Simulation summary

When the gas-phase dissociative ionization e⁻ + PtBr2(CO) → PtBr(CO) + Br⁺ + 2 e⁻ is calculated with r2SCAN-D4//ωB97X-D3(BJ) (remark: not checked against measurements; includes a large, rough spin-orbit shift), the E_th (thermochemical, 0 K) is 14.28 eV. We ran ωB97M-V//ωB97X-D3(BJ) on the gas-phase electron–COS collision process yielding the CS⁺ fragment ion, a neutral O atom and 2 free electrons (remark: not checked against measurements) and found that its E_th (thermochemical, 0 K) is 18.44 eV. When the gas-phase ion-pair formation e⁻ + BuPO3H2 → CH2CH2P(O)(OH)2⁻ (rearranged) + C2H5⁺ + e⁻ (parent molecule: butylphosphonic acid) is calculated with r2SCAN-D4//ωB97X-D3(BJ) (remark: not checked against measurements), the E_th (thermochemical, 0 K) is 8.36 eV. When the gas-phase dissociative ionization e⁻ + ZrCpH2 → ZrCpH + H⁺ + 2 e⁻ is calculated with CCSD(T)//ωB97X-D3(BJ) (remark: not checked against measurements), the E_th (thermochemical, 0 K) is 16.58 eV. When the gas-phase dissociative ionization e⁻ + Si(nPr)F2 → Si(nPr)F⁺ + F + 2 e⁻ is calculated with r2SCAN-D4//ωB97X-D3(BJ) (remark: not checked against measurements), the E_th (thermochemical, 0 K) is 13.44 eV. We ran B2GP-PLYP-D3(BJ)//ωB97X-D3(BJ) on the electron-induced dipolar dissociation of gaseous WF5(NH2) into F⁻ and WF4(NH2)⁺ (remark: not checked against measurements) and found that its E_th (thermochemical, 0 K) is 9.49 eV. We ran ωB97M-V//ωB97X-D3(BJ) on the electron-induced dipolar dissociation of gaseous WF4 into F⁻ and WF3⁺ (remark: not checked against measurements; a ground state's spin is unsure; spin-contaminated) and found that its E_th (thermochemical, 0 K) is 10.55 eV. When the gas-phase dissociative ionization e⁻ + InMe2F → InMe2 + F⁺ + 2 e⁻ is calculated with B2GP-PLYP-D3(BJ)//ωB97X-D3(BJ) (remark: not checked against measurements), the E_th (thermochemical, 0 K) is 22.55 eV. When the gas-phase ion-pair formation e⁻ + RuOBr2 → RuBr2⁺ + O⁻ + e⁻ is calculated with ωB97M-V//ωB97X-D3(BJ) (remark: not checked against measurements; unsure, as CCSD(T) disagrees; a ground state's spin is unsure), the E_th (thermochemical, 0 K) is 12.03 eV. We ran CCSD(T)//ωB97X-D3(BJ) on the gas-phase dissociative electron attachment e⁻ + InMe(CF3) → In(CF3)⁻ + CH3 (remark: not checked against measurements) and found that its E_th (thermochemical, 0 K) is 0.10 eV. When the gas-phase dissociative electron attachment e⁻ + WOCl4(OMe2) → WOCl3(OMe2)⁻ + Cl is calculated with PBE0-D3(BJ)//ωB97X-D3(BJ) (remark: not checked against measurements; a ground state's spin is unsure), the E_th (thermochemical, 0 K) is 1.11 eV. We ran ωB97M-V//ωB97X-D3(BJ) on the gas-phase EI fragmentation pathway CrCl3 + e⁻ → CrCl2 + Cl⁺ + 2e⁻ (remark: not checked against measurements) and found that its E_th (thermochemical, 0 K) is 15.81 eV. We ran r2SCAN-D4//ωB97X-D3(BJ) on the gas-phase dissociative electron attachment e⁻ + AuMe(PMe3) → Au(PMe3)⁻ (as loosely held pieces) + CH3 (remark: not checked against measurements) and found that its E_th (thermochemical, 0 K) is 2.03 eV. We ran B2GP-PLYP-D3(BJ)//ωB97X-D3(BJ) on the gas-phase dissociative ionization e⁻ + WO2H2 → WO2H⁺ + H + 2 e⁻ (remark: not checked against measurements) and found that its E_th (thermochemical, 0 K) is 12.19 eV. We ran r2SCAN-D4//ωB97X-D3(BJ) on gas-phase dissociative attachment (e + SeH(NH2) → NH2⁻ + SeH) (remark: not checked against measurements) and found that its E_th (thermochemical, 0 K) is 1.67 eV. We ran ωB97M-V//ωB97X-D3(BJ) on the dissociative attachment process e + AlH2I → H + AlHI⁻ in the gas phase (remark: not checked against measurements) and found that its E_th (thermochemical, 0 K) is 1.59 eV.